formula, system, theory, "nearest-neighbour Nb–O distance, charge state +2 [Å]", off-center displacement of Nb (charge state +2) [Å], "nearest-neighbour Nb–O distance, charge state +1 [Å]", off-center displacement of Nb (charge state +1) [Å], "nearest-neighbour Nb–O distance, charge state 0 [Å]", off-center displacement of Nb (charge state 0) [Å]
MgAl2O4 spinel, Nb on the Al site (NbAl), DD-RSH-CAM, 1.96, 0.00, 2.00, 0.00, 2.08, 0.00